Computed values

compound & space group & experimental value & functional & theoretical lowest direct band-gap energy E_dir [eV] \\
\hline
LaLuO3 & P3m1 & LaLuO3 (perovskite, Pnma): optical gap = 5.6 eV & HSE06 & 5.948 \\